Computed values

[r2SCAN+U] Li2FeF6 in P42/mnm, no. 136: mean discharge potential against lithium with a lower cut-off of 1.5 V = 3.64 V, specific capacity for lithium down to 1.5 V = 584 mAh/g, ΔV/V (Li half-cell, discharged to 1.5 V) = 14 %